crystal  symmetry  system  functional  result
CrCdTlCl₆  P312, #149  neutral Cd_Cl center, 27-atom host supercell  r2SCAN  mean outward shift of the defect site's first shell of neighbours 0.013 Å; largest shift of a host atom 0.590 Å
LaBr₂ (lanthanum dibromide)  R3m, #160  free-standing 2D crystal, 1-layer-thick film  r²SCAN+D3(BJ)  work function 4.1 eV
Al₃CuAg₄  P2/m, #10  neutral V_Ag center (next to 4 Ag, 4 Al and 4 Cu), 32-atom host supercell  LDA  density of states within about 0.4 eV of the Fermi level 0.270 states/eV per atom
ZrScGe  P4/nmm, #129  (001) slab, 22.5 Å thick  GAM  density of states within about 0.2 eV of the Fermi level 0.824 states/eV per atom